- Ti3Ni (Imm2), Pt substituting for Ni, 1 in 9: r2SCAN unit-cell edge length a 2.878 Å, unit-cell parameter b 8.903 Å, lattice constant c 4.848 Å, doped-site bond distance d_avg, averaged over the 6 nearest neighbours 2.579 Å, relative change in volume per atom 1.011 %
- MgCd2S3 (P3m1): r2SCAN unit-cell edge length a 4.120 Å, lattice constant c 20.03 Å
- NaTl2AlF6 (Fm-3m): HSE06 unit-cell edge length a 8.417 Å
- In4Ga2PAs5 (Pmm2), Si(As) defect (site 3 of 5), 1 of 10 replaced: r2SCAN unit-cell edge length a 4.141 Å, unit-cell parameter b 4.148 Å, lattice constant c 18.13 Å, doped-site bond distance d_avg, averaged over the 4 nearest neighbours 2.582 Å, relative change in volume per atom -0.308 %
- Nb2MnPd (P4/mmm), Co substituting for Pd, 1 in 8: r2SCAN unit-cell edge length a 2.913 Å, lattice constant c 7.165 Å, doped-site bond distance d_avg, averaged over the 12 nearest neighbours 2.841 Å, relative change in volume per atom -0.858 %
- Ba3Au (R-3m): r2SCAN unit-cell edge length a 4.706 Å, lattice constant c 34.48 Å, volumetric mass density 4.587 g cm⁻³, average nearest-neighbor distance 3.623 Å, smallest interatomic separation 3.262 Å
- A15 Mo3Al, Cr(Al) defect, 1 of 8 replaced: r2SCAN unit-cell edge length a 4.946 Å, doped-site bond distance d_avg, averaged over the 12 nearest neighbours 2.758 Å, relative change in volume per atom 0.038 %
- InGa5As6 (P-4m2), Si substituting for Ga (site 3 of 3), 1 in 20: r2SCAN unit-cell edge length a 4.066 Å, lattice constant c 17.22 Å, doped-site bond distance d_avg, averaged over the 4 nearest neighbours 2.406 Å, relative change in volume per atom 0.316 %
- LaAu6Si2 (P4/mmm): r2SCAN unit-cell edge length a 4.377 Å, lattice constant c 8.773 Å
- Al3P2As (P3m1): r2SCAN unit-cell edge length a 3.918 Å, lattice constant c 9.593 Å
- Mo3ReS4Se4 (Imm2), W(Mo) defect (next to 4 S and 2 Se), 1 of 6 replaced: r2SCAN+rVV10 unit-cell edge length a 3.223 Å, unit-cell parameter b 25.55 Å, lattice constant c 5.623 Å, doped-site bond distance d_avg, averaged over the 6 nearest neighbours 2.458 Å, relative change in volume per atom 0.058 %
- Sc2Pd2Ge (C2/c): r2SCAN unit-cell edge length a 9.150 Å, unit-cell parameter b 5.826 Å, lattice constant c 7.055 Å, volumetric mass density 7.066 g cm⁻³, average nearest-neighbor distance 2.647 Å, β (conventional cell) 110.2 degrees
- ZrF4 (zirconium tetrafluoride) (I41/amd), Ti(Zr) defect, 1 of 8 replaced: HSE06 unit-cell edge length a 6.467 Å, lattice constant c 5.780 Å, doped-site bond distance d_avg, averaged over the 8 nearest neighbours 2.014 Å, relative change in volume per atom -1.734 %
- B2 CoGa (Pm-3m), Zr substituting for Co, 1 in 16: PBEsol unit-cell edge length a 2.881 Å, doped-site bond distance d_avg, averaged over the 8 nearest neighbours 2.663 Å, relative change in volume per atom 4.401 %
- Ir2Si (Pnma), Sb(Si) defect, 1 of 8 replaced: r2SCAN unit-cell edge length a 5.333 Å, unit-cell parameter b 4.017 Å, lattice constant c 7.746 Å, doped-site bond distance d_avg, averaged over the 7 nearest neighbours 2.595 Å, relative change in volume per atom 2.835 %
- Ta2O5 (tantalum pentoxide) (Cmmm), S(O) defect (site 3 of 3), 1 of 30 replaced: HSE06 unit-cell edge length a 3.819 Å, unit-cell parameter b 13.21 Å, lattice constant c 3.824 Å, doped-site bond distance d_avg, averaged over the 2 nearest neighbours 2.385 Å, relative change in volume per atom 0.366 %
- ordered Ba0.5Ca1.5Ge (Pmc21): HSE06 unit-cell edge length a 4.982 Å, unit-cell parameter b 9.160 Å, lattice constant c 8.196 Å, volumetric mass density 3.577 g cm⁻³, average nearest-neighbor distance 3.103 Å, smallest interatomic separation 2.993 Å
- Ti4FeRh (P4/mmm): r2SCAN unit-cell edge length a 3.017 Å, lattice constant c 9.672 Å, volumetric mass density 6.605 g cm⁻³, average nearest-neighbor distance 2.619 Å, mean bond length at the Fe site for 8-fold coordination 2.575 Å
- Hf4FeP (P4/mcc), Cl(P) defect, 1 of 4 replaced: r2SCAN unit-cell edge length a 6.234 Å, lattice constant c 5.603 Å, doped-site bond distance d_avg, averaged over the 10 nearest neighbours 2.835 Å, relative change in volume per atom 0.744 %
- triclinic CaGe2O5, Re(Ge) defect (site 1 of 3), 1 of 8 replaced: HSE06 unit-cell edge length a 5.583 Å, unit-cell parameter b 5.459 Å, lattice constant c 6.999 Å, doped-site bond distance d_avg, averaged over the 6 nearest neighbours 2.008 Å, relative change in volume per atom 2.363 %
- W4MoS10 (R3m): r2SCAN+D3(BJ) unit-cell edge length a 3.170 Å, lattice constant c 92.78 Å
- D019 Ti3In (P63/mmc), Ga substituting for In, 1 in 6: r2SCAN unit-cell edge length a 5.863 Å, lattice constant c 4.751 Å, doped-site bond distance d_avg, averaged over the 12 nearest neighbours 2.873 Å, relative change in volume per atom -1.637 %
- ST12 germanium, Cd(Ge) defect (site 1 of 2), 1 of 48 replaced: r2SCAN unit-cell edge length a 5.982 Å, lattice constant c 7.098 Å, doped-site bond distance d_avg, averaged over the 4 nearest neighbours 2.644 Å, relative change in volume per atom 0.884 %
- Mg2Cd3ZnSe6 (Cm), Al(Cd) defect (site 2 of 3), 1 of 9 replaced: r2SCAN unit-cell edge length a 15.60 Å, unit-cell parameter b 4.256 Å, lattice constant c 10.07 Å, doped-site bond distance d_avg, averaged over the 4 nearest neighbours 2.439 Å, relative change in volume per atom -0.231 %